Computed values

## β-trisilicon tetranitride, P-on-N substitution (P_N), charge -1, spin 1/2, on the N site with 3 Si at a mean 1.74 Å, about C1 symmetry, nucleus: N with 3 Si at 1.70 to 1.75 Å, 1.75 Å from the atom with the most spin
hybrid DFT (HSE06) results
remark: this charge is never the stable one
¹⁴N isotropic hyperfine coupling constant: 79.4 MHz
dipolar hyperfine coupling T of ¹⁴N (A∥ = A_iso + 2T): 3.43 MHz
net unpaired spin inside the atomic Voronoi polyhedron: 0.095 electrons
s contribution to the site's PAW-sphere spin magnetisation: 0.024 electrons
p-projected spin magnetization within the atom's PAW sphere: 0.042 electrons